Relaxed structures from a DFT study of these cases:
- bis(ethylcyclopentadienyl)ruthenium adsorbed on a full inhibitor layer of bis(dimethylamino)dimethylsilane (bound by SiMe2(NMe2)2 → SiC6H17N2* + ½ H2; 0.7 per nm²) on bare Co(0001)
- the reaction Ru(EtCp)2 → C14H17Ru* + H* (by C-H scission; Ru(EtCp)2 = bis(ethylcyclopentadienyl)ruthenium) at a full inhibitor layer of bis(dimethylamino)dimethylsilane (bound by SiMe2(NMe2)2 → SiC6H17N2* + ½ H2; 0.7 per nm²) on bare Co(0001)
- the reaction Ru(EtCp)2 → Ru(EtCp)* + EtCp* (Ru(EtCp)2 = bis(ethylcyclopentadienyl)ruthenium) at a full inhibitor layer of bis(dimethylamino)dimethylsilane (bound by SiMe2(NMe2)2 → SiC6H17N2* + ½ H2; 0.7 per nm²) on bare Co(0001)
- the reaction [C6H17N2Si]* + Ru(EtCp)2 → EtCp* + [C6H17N2Si]Ru(EtCp)* (Ru(EtCp)2 = bis(ethylcyclopentadienyl)ruthenium) at a full inhibitor layer of bis(dimethylamino)dimethylsilane (bound by SiMe2(NMe2)2 → SiC6H17N2* + ½ H2; 0.7 per nm²) on bare Co(0001)

They can include metastable forms and reference structures, such as a clean host or a free molecule. Learned potentials proposed many of the starting structures, and made any amorphous part.

A slab (C20Co112H35N2RuSi, net moment 200.2 μB), relaxed in r2SCAN+rVV10 with the first 56 atoms held:
171
Lattice="13.0347 0 0 -6.5174 11.2884 0 0 0 27.5" pbc="T T F"
Co 3.724 0.537 6
Co 10.242 0.537 6
Co -0.466 1.344 6
Co 6.052 1.344 6
Co 1.862 2.15 6
Co 8.38 2.15 6
Co 4.19 2.957 6
Co 10.707 2.957 6
Co 0 3.763 6
Co 6.517 3.763 6
Co 2.328 4.569 6
Co 8.845 4.569 6
Co -1.862 5.375 6
Co 4.655 5.375 6
Co 0.465 6.182 6
Co 6.983 6.182 6
Co -3.724 6.988 6
Co 2.793 6.988 6
Co -1.397 7.794 6
Co 5.121 7.794 6
Co 0.931 8.601 6
Co 7.448 8.601 6
Co -3.259 9.407 6
Co 3.259 9.407 6
Co -0.931 10.213 6
Co 5.586 10.213 6
Co -5.121 11.02 6
Co 1.397 11.02 6
Co 5.121 0.269 8.001
Co 11.638 0.269 8.001
Co 0.931 1.075 8.001
Co 7.448 1.075 8.001
Co 3.259 1.881 8.001
Co 9.776 1.881 8.001
Co -0.931 2.688 8.001
Co 5.586 2.688 8.001
Co 1.397 3.494 8.001
Co 7.914 3.494 8.001
Co 3.724 4.3 8.001
Co 10.242 4.3 8.001
Co -0.465 5.107 8.001
Co 6.052 5.107 8.001
Co 1.862 5.913 8.001
Co 8.38 5.913 8.001
Co -2.328 6.719 8.001
Co 4.19 6.719 8.001
Co 0 7.526 8.001
Co 6.517 7.526 8.001
Co -4.19 8.332 8.001
Co 2.328 8.332 8.001
Co -1.862 9.138 8.001
Co 4.655 9.138 8.001
Co 0.466 9.945 8.001
Co 6.983 9.945 8.001
Co -3.724 10.751 8.001
Co 2.793 10.751 8.001
Co 6.517 3.77 10.04
Co 8.845 4.586 10.03
Co 7.456 8.6 10.048
Co -5.101 11.019 10.032
Co 3.74 0.547 10.053
Co 10.27 0.569 10.144
Co -0.471 1.333 10.085
Co 6.065 1.355 10.055
Co 1.868 2.17 10.057
Co 8.413 2.151 10.085
Co 10.7 2.949 10.087
Co 4.198 2.968 10.059
Co 0.005 3.766 10.073
Co 2.321 4.569 10.084
Co -1.838 5.382 10.058
Co 4.65 5.385 10.056
Co 0.468 6.178 10.085
Co 6.98 6.192 10.055
Co -3.712 6.997 10.051
Co 2.796 6.995 10.06
Co -1.381 7.806 10.06
Co 5.127 7.805 10.057
Co 0.94 8.606 10.064
Co -3.242 9.408 10.058
Co 3.267 9.418 10.055
Co -0.917 10.223 10.064
Co 5.583 10.244 10.085
Co 1.41 11.029 10.053
Co 0.987 1.048 11.923
Co 7.884 3.52 11.937
Co 10.21 4.354 11.926
Co 7.013 9.919 11.945
Co 5.134 0.273 11.989
Co 7.452 1.079 11.976
Co 3.282 1.888 11.975
Co -0.922 2.695 11.984
Co 5.592 2.69 11.978
Co 3.712 4.303 11.992
Co 6.041 5.12 11.968
Co 1.871 5.927 11.991
Co 8.37 5.942 11.957
Co -2.317 6.743 11.975
Co 4.192 6.722 11.984
Co 0.009 7.52 11.995
Co 6.515 7.536 11.99
Co -4.172 8.335 11.985
Co 2.331 8.341 11.984
Co -1.841 9.144 11.992
Co 4.658 9.139 11.976
Co 0.479 9.951 11.985
Co -3.69 10.746 11.964
Co 2.805 10.763 11.979
Co 1.389 3.471 12.065
Co -0.48 5.098 12.069
Co 11.699 0.265 12.196
Co 9.763 1.948 12.2
C -0.319 3.363 13.817
H 0.703 3.178 14.204
H -0.599 4.356 14.218
H 1.1 0.993 14.28
H 10.219 4.487 14.264
N 12.068 0.419 14.353
N 9.866 2.37 14.354
H 8.52 4.002 14.406
H 6.263 4.958 14.422
H -5.718 10.542 14.405
H 2.077 5.227 14.491
C 0.453 0.236 14.74
H 8.895 0.504 14.693
Si 11.609 2.12 14.705
C 9.536 3.767 14.733
H 3.788 10.559 14.69
H 4.81 2.723 14.793
H 7.881 1.924 14.874
H 7.894 6.675 14.862
H 3.609 7.398 14.868
H 5.302 9.691 14.869
C 8.879 1.522 15.068
C 4.804 10.645 15.065
H 6.401 7.461 15.347
C 6.011 4.52 15.381
C 2.378 5.626 15.452
C 5.237 3.336 15.577
C 3.197 6.776 15.654
C 7.39 7.159 15.704
H 0.575 0.289 15.83
H 9.579 3.9 15.822
H 7.963 8.056 15.947
H 4.793 10.817 16.149
H 9.049 1.53 16.153
Ru 4.215 5.04 16.485
C -1.203 2.372 16.555
C 6.395 5.041 16.659
C 2.044 5.092 16.732
H -0.169 2.171 16.846
H -1.404 3.412 16.822
H 1.434 4.221 16.92
C 7.276 6.227 16.905
C 5.129 3.116 16.984
C 3.371 6.97 17.063
H 4.997 8.328 17.116
H 11.186 1.74 17.17
H 8.279 5.875 17.182
H 4.607 2.301 17.461
C 5.836 4.167 17.649
C 2.653 5.92 17.725
C 4.106 8.102 17.711
H 3.478 9.001 17.671
H 6.905 6.776 17.776
H 5.943 4.279 18.718
H 2.583 5.778 18.793
H 5.065 6.896 19.23
C 4.503 7.829 19.156
H 5.119 8.636 19.555
H 3.623 7.738 19.797
